KNiInF6 (P-31c) | r²SCAN+U shifted to the HSE06 gap | refractive index at long wavelengths: 1.43 | electronic permittivity: 2.05 | refractive index at 589 nm: 1.44 | birefringence at long wavelengths: 0.021 | birefringence at 589 nm: 0.022 | Abbe number: 72
Mg6CuIn2 (P-62m) | r2SCAN | volume: 20.9 Å³/atom
K2Ti2S5 (C2/c) | r2SCAN | electron density of states mass: 2.1 m_e | effective density of conduction states at 300 K: 7.5e+19 per cm³ | distance to the next conduction band: 0.07 eV | hole mass: 2.9 m_e | hole density of states mass: 6.3 m_e | effective density of valence states at 300 K: 4e+20 per cm³
Ag6Zn3F14 (P3) | r2SCAN | computed band gap: 0.36 eV
BaAgAs (P-6m2) | r²SCAN+rVV10 | colour CIELAB (L*): 75 | colour CIELAB (a*): -9 | colour CIELAB (b*): 12 | colour CIELAB (C*): 15
SrScCu2 (P4/mmm) | r2SCAN | interband ε2 (0.5 eV): 59 | interband ε2 (0.75 eV): 40 | interband ε2 (1 eV): 16 | interband ε2 (1.25 eV): 13 | interband ε2 (1.5 eV): 7.7 | interband ε2 (2 eV): 10
K3ClF2 (Immm) | r²SCAN+rVV10 | computed least direct gap: 5.80 eV
Hf3Zr3AlSb2 (P-62m) | r2SCAN | permittivity at 633 nm (ε1): -0.41 | permittivity at 633 nm (ε2): 23
RbCuZnSe2 (Cmme) | r²SCAN+rVV10 shifted to the HSE06 gap | refractive index at long wavelengths: 2.27 | electronic permittivity: 5.14 | refractive index at 589 nm: 2.39 | birefringence at long wavelengths: 0.085 | birefringence at 589 nm: 0.126 | Abbe number: 14
PdTe2Se2 (C2/m) | r²SCAN+rVV10 | energy of formation: -0.14 eV/atom
FrBiO2 (C2/c) | r²SCAN+rVV10 | distance to the next valence band: 0.51 eV
Cs2NaAlSb2 (Ibam) | r²SCAN+rVV10 | computed least direct gap with spin-orbit coupling: 1.43 eV
Sc2IrZn (P4/mmm) | r2SCAN | energy of formation: -0.77 eV/atom
NaCa2Br5 (Cmcm) | HSE06 | computed band gap: 5.53 eV
NaUICl4 (C2/m) | r²SCAN+U | magnetisation: 0.087 T
MgNi7P2 (I4/mmm) | r2SCAN | interband ε2 (0.5 eV): 53 | interband ε2 (0.75 eV): 38 | interband ε2 (1 eV): 42 | interband ε2 (1.25 eV): 37 | interband ε2 (1.5 eV): 31 | interband ε2 (2 eV): 20